[r2SCAN] CdTi2C [R3m]: wavenumber of the lowest-lying optical phonon at the Brillouin zone centre (negative if imaginary) = 85.10 cm-1
[HSE06] Cu2Sn3 [P-3m1]: wavenumber of the lowest-lying optical phonon at the Brillouin zone centre (negative if imaginary) = 52.51 cm-1
[PBEsol] ordered Mg0.4Zn0.6O [I-4m2] (remark: doubtful: two programs disagree under PBEsol): wavenumber of the lowest-lying optical phonon at the Brillouin zone centre (negative if imaginary) = 75.68 cm-1
[PET-OMAD-S (machine-learned potential)] VCuAl2 [P4/mmm]: wavenumber of the lowest-lying optical phonon at the Brillouin zone centre (negative if imaginary) = 172.9 cm-1
[MACE-MPA-0 (machine-learned potential)] Pt8B3C [P4/mmm]: wavenumber of the lowest-lying optical phonon at the Brillouin zone centre (negative if imaginary) = -336.0 cm-1
[PET-MAD-S 1.6 (machine-learned potential)] GaAl3BAs5 [R3m], +1.5% biaxial (0001) strain at constant perpendicular cell length: wavenumber of the lowest-lying optical phonon at the Brillouin zone centre (negative if imaginary) = 50.68 cm-1
[r2SCAN] CdHg5S4Te2 [P3m1], uniaxial strain ε = +2% along [11-20]: wavenumber of the lowest-lying optical phonon at the Brillouin zone centre (negative if imaginary) = 13.18 cm-1
[r2SCAN] In3AlP2As2 [Cmm2]: wavenumber of the lowest-lying optical phonon at the Brillouin zone centre (negative if imaginary) = 60.01 cm-1, isotropic average of the lattice thermal conductivity tensor at 300 K = 19.85 W/m-K, average κL at 300 K (isotopically pure) = 19.90 W/m-K
[LDA] TiNb3 [Fm-3m]: wavenumber of the lowest-lying optical phonon at the Brillouin zone centre (negative if imaginary) = 126.8 cm-1
[r2SCAN] MgLuNS [P4/mmm]: wavenumber of the lowest-lying optical phonon at the Brillouin zone centre (negative if imaginary) = -231.3 cm-1, mean electronic dielectric constant ε∞ = 7.035, directionally averaged long-wavelength refractive index = 2.652
[r2SCAN] Ag2B2STe2Se [C2]: wavenumber of the lowest-lying optical phonon at the Brillouin zone centre (negative if imaginary) = 28.48 cm-1, mean electronic dielectric constant ε∞ = 9.196, directionally averaged long-wavelength refractive index = 3.033
[HSE06] AuInTe4 [C2/m]: wavenumber of the lowest-lying optical phonon at the Brillouin zone centre (negative if imaginary) = 36.93 cm-1
[PET-OMAD-S (machine-learned potential)] GeTe3 [P4/mmm]: wavenumber of the lowest-lying optical phonon at the Brillouin zone centre (negative if imaginary) = -72.60 cm-1
[r2SCAN] CdZnSeTe [I2_12_12_1], external pressure of 8 GPa: wavenumber of the lowest-lying optical phonon at the Brillouin zone centre (negative if imaginary) = 24.58 cm-1
[PBEsol] Zr3Sc2Zn [P4/mmm]: wavenumber of the lowest-lying optical phonon at the Brillouin zone centre (negative if imaginary) = 70.98 cm-1
[r2SCAN] antifluorite dimagnesium silicide: wavenumber of the lowest-lying optical phonon at the Brillouin zone centre (negative if imaginary) = 266.5 cm-1, isotropic average of the lattice thermal conductivity tensor at 300 K = 12.94 W/m-K, average κL at 300 K (isotopically pure) = 14.07 W/m-K; vs experiment: thermal conductivity = 7.78 W/(m K) (300 K)